Simulation summary

When Fe6Ga2B [P31m] is calculated with optB88-vdW, the N(E) within ~0.4 eV of E_F is 0.715 states/eV per atom, the spin polarization around the Fermi energy is -43.63 % and the highest spin magnetic moment among all atomic sites is 2.371 μB.

We ran HISS on RuIrNi2Al4(11-20) [R-3m] (10.4 Å film) and found that its calculated band gap E_g is 0.00 eV.

When HfPt6Ag [P4/mmm] is calculated with optPBE-vdW, the N(E) within ~0.4 eV of E_F is 0.782 states/eV per atom.

We ran GGA-PBEsol on the point defect Sb_{Te} (site 7 of 8) in Hg10SSeTe8 [P1] (1 in 16) and found that its substitution energy E_sub is 0.77 eV.